{"formula": "Ca2Ga2O5", "sg": "Ima2", "case": "+1% biaxial strain in the (001) plane", "xc": "DFT (r2SCAN)", "mean atomic volume [Å3/atom]": 12.3}